{"compound": "gaseous TaBr4I", "method": "ωB97X-D3(BJ)", "dipole moment μ [D]": 0.40}
{"compound": "gaseous TeMe(SH)", "system": "name: methyl(sulfanyl)tellurium", "method": "ωB97M-V without VV10//ωB97X-D3(BJ)", "μ [D]": 1.63}